[r2SCAN+D3(BJ)] La2ScRhZn2 in I4/mmm (remark: doubtful: the cell and its end members may not have kept one structure): mixing energy relative to Sc3RhZn2 and La3RhZn2 in the P4/mmm structure = 78.84 meV atom⁻¹